Computed values

When gaseous V(iPr)Cl3 (name: trichloro(isopropyl)vanadium) is calculated with ωB97M-V//ωB97X-D3(BJ) (remark: not checked against measurements), the ionisation energy (vertical) is 8.81 eV, the adiabatic ionization potential with rearrangement of the cation is 8.12 eV, the EA_v is 2.82 eV, the adiabatic EA is 3.38 eV and the vertical detachment energy (VDE) of the anion is 3.81 eV.

We ran ωB97M-V//ωB97X-D3(BJ) on gaseous NiCl2(py) (name: dichloro(pyridine)nickel) (remark: not checked against measurements) and found that its ionisation energy (vertical) is 9.90 eV, its EA_v is 1.82 eV, its adiabatic EA is 1.93 eV and its vertical detachment energy (VDE) of the anion is 2.06 eV.

We ran r2SCAN-D4//ωB97X-D3(BJ) on gaseous WHF2 (name: difluorohydridotungsten) (remark: not checked against measurements; a ground state's spin is unsure) and found that its ionisation energy (vertical) is 8.61 eV, its adiabatic ionization energy is 8.12 eV, its EA_v is 0.84 eV, its adiabatic EA is 1.04 eV and its vertical detachment energy (VDE) of the anion is 1.52 eV.

We ran PBE0-D3(BJ)//ωB97X-D3(BJ) on gaseous Sn(NH2)4 (name: tetraamidotin) (remark: not checked against measurements) and found that its ionisation energy (vertical) is 8.69 eV, its adiabatic ionization energy is 8.27 eV, its adiabatic EA is 0.09 eV and its vertical detachment energy (VDE) of the anion is 1.39 eV.

We ran B2GP-PLYP-D3(BJ)//ωB97X-D3(BJ) on gaseous SiH2MeCl (name: chloro(methyl)silane) (remark: not checked against measurements) and found that its ionisation energy (vertical) is 11.17 eV and its adiabatic ionization energy is 10.42 eV.

We ran r2SCAN-D4//ωB97X-D3(BJ) on gaseous GeMe3(OAc) (name: (acetato)trimethylgermane) (remark: not checked against measurements) and found that its ionisation energy (vertical) is 9.33 eV and its adiabatic ionization energy is 8.55 eV.

We ran r2SCAN-D4//ωB97X-D3(BJ) on gaseous ZnCl(OEt) (name: chloro(ethoxo)zinc) (remark: not checked against measurements) and found that its ionisation energy (vertical) is 9.49 eV, its adiabatic ionization energy is 9.27 eV, its adiabatic EA is 0.86 eV and its vertical detachment energy (VDE) of the anion is 2.25 eV.

We ran ωB97M-V//ωB97X-D3(BJ) on gaseous HCS (name: thioformyl radical) (remark: not checked against measurements) and found that its ionisation energy (vertical) is 8.42 eV, its EA_v is 0.31 eV, its adiabatic EA is 0.91 eV and its vertical detachment energy (VDE) of the anion is 1.36 eV.

When gaseous W(CO)4(OH2) (name: aquatetracarbonyltungsten) is calculated with B2GP-PLYP-D3(BJ)//ωB97X-D3(BJ) (remark: not checked against measurements), the ionisation energy (vertical) is 7.71 eV, the adiabatic ionization energy is 7.59 eV, the EA_v is 0.88 eV, the adiabatic EA is 1.24 eV and the vertical detachment energy (VDE) of the anion is 1.67 eV.

When gaseous ZrF3(NH2) (name: amidotrifluorozirconium) is calculated with r2SCAN-D4//ωB97X-D3(BJ) (remark: not checked against measurements), the ionisation energy (vertical) is 10.33 eV, the adiabatic ionization energy is 9.64 eV, the adiabatic EA is 0.24 eV and the vertical detachment energy (VDE) of the anion is 1.50 eV.

When gaseous BeH2 (name: beryllium dihydride) is calculated with PBE0-D3(BJ)//ωB97X-D3(BJ) (remark: not checked against measurements), the ionisation energy (vertical) is 11.77 eV and the adiabatic ionisation energy (cation relaxes to weakly associated fragments) is 10.33 eV.

When gaseous Se(SMe)2 (name: bis(methanethiolato)selenium) is calculated with CCSD(T)//ωB97X-D3(BJ) (remark: not checked against measurements), the ionisation energy (vertical) is 8.63 eV, the adiabatic ionization energy is 8.09 eV, the adiabatic EA is 0.79 eV and the vertical detachment energy (VDE) of the anion is 1.94 eV.

When gaseous Ni(CO)4 (name: tetracarbonylnickel) is calculated with CCSD(T)//ωB97X-D3(BJ) (remark: not checked against measurements; a large triples correction), the ionisation energy (vertical) is 8.95 eV.

When gaseous Si(OH)(OEt)2 (name: diethoxo(hydroxo)silicon) is calculated with ωB97M-V//ωB97X-D3(BJ) (remark: not checked against measurements), the ionisation energy (vertical) is 7.49 eV, the adiabatic ionization energy is 5.93 eV, the EA_v is 0.56 eV, the adiabatic EA is 1.56 eV and the vertical detachment energy (VDE) of the anion is 2.50 eV.

We ran ωB97M-V//ωB97X-D3(BJ) on gaseous Ga(SH) (name: (sulfanyl)gallium) (remark: not checked against measurements) and found that its ionisation energy (vertical) is 8.88 eV, its adiabatic ionization energy is 8.88 eV, its EA_v is 0.14 eV, its adiabatic EA is 0.23 eV and its vertical detachment energy (VDE) of the anion is 0.28 eV.

We ran B2GP-PLYP-D3(BJ)//ωB97X-D3(BJ) on gaseous GaCl(OH)2 (name: chlorodihydroxogallium) (remark: not checked against measurements) and found that its ionisation energy (vertical) is 11.90 eV, its adiabatic ionization energy is 11.07 eV, its adiabatic EA is 1.02 eV and its vertical detachment energy (VDE) of the anion is 2.48 eV.

When gaseous SbH2(OMe) (name: dihydrido(methoxo)antimony) is calculated with r2SCAN-D4//ωB97X-D3(BJ) (remark: not checked against measurements), the ionisation energy (vertical) is 9.62 eV, the adiabatic ionization energy is 8.85 eV, the adiabatic EA is 0.18 eV and the vertical detachment energy (VDE) of the anion is 0.58 eV.

We ran PBE0-D3(BJ)//ωB97X-D3(BJ) on gaseous YBr (name: yttrium monobromide) (remark: not checked against measurements) and found that its ionisation energy (vertical) is 6.35 eV, its adiabatic ionization energy is 6.31 eV, its EA_v is 0.74 eV, its adiabatic EA is 0.85 eV and its vertical detachment energy (VDE) of the anion is 0.96 eV.

We ran B2GP-PLYP-D3(BJ)//ωB97X-D3(BJ) on gaseous SnCp(OH) (name: (cyclopentadienyl)(hydroxo)tin) (remark: not checked against measurements) and found that its ionisation energy (vertical) is 8.58 eV, its adiabatic ionization energy is 8.05 eV, its EA_v is -0.02 eV, its adiabatic EA with rearrangement of the anion is 0.48 eV and its vertical electron detachment energy of the rearranged anion is 1.20 eV.

We ran CCSD(T)//ωB97X-D3(BJ) on gaseous IrO (name: iridium monoxide) (remark: not checked against measurements; a ground state's spin is unsure) and found that its ionisation energy (vertical) is 9.28 eV and its adiabatic ionization energy is 9.27 eV.

When gaseous In(O2CH) (name: (formato)indium) is calculated with B2GP-PLYP-D3(BJ)//ωB97X-D3(BJ) (remark: not checked against measurements), the ionisation energy (vertical) is 9.28 eV, the adiabatic ionization energy is 9.15 eV, the EA_v is 0.19 eV, the adiabatic EA is 0.28 eV and the vertical detachment energy (VDE) of the anion is 0.42 eV.

We ran r2SCAN-D4//ωB97X-D3(BJ) on gaseous CClBr (name: bromochloromethylene) (remark: this method's mean absolute error is over its lab check's limit) and found that its ionisation energy (vertical) is 9.51 eV.

When gaseous Sb(vinyl)2 (name: divinylantimony) is calculated with CCSD(T)//ωB97X-D3(BJ) (remark: not checked against measurements), the ionisation energy (vertical) is 7.21 eV, the adiabatic ionization energy is 7.21 eV, the EA_v is 1.20 eV, the adiabatic EA is 1.35 eV and the vertical detachment energy (VDE) of the anion is 1.32 eV.

We ran r2SCAN-D4//ωB97X-D3(BJ) on gaseous MoCpCl2 (name: dichloro(cyclopentadienyl)molybdenum) (remark: not checked against measurements) and found that its ionisation energy (vertical) is 7.39 eV, its adiabatic ionization energy is 7.11 eV, its EA_v is 1.40 eV, its adiabatic EA is 1.62 eV and its vertical detachment energy (VDE) of the anion is 1.78 eV.